[HSE06] double perovskite NaLaMgWO₆ (C2/m): computed minimum vertical gap between the valence and conduction bands = 4.70 eV
[PBE] RbScSiO₄ (I4̄), compare: mixture: DFT-PBE energy gap Eg = 4.24 eV